A neutral Ca vacancy (next to 6 Cl) in a sheet of CaFCl (36-atom cell) was studied in PBE+D3 (remark: doubtful), where its work function φ equals 7.86 eV.

Within GGA-PBEsol, the (001) surface of Ga2Al2GeO8 [C2/m] (22.9 Å film) is found to have a surface energy σ of 1.53 J/m^2.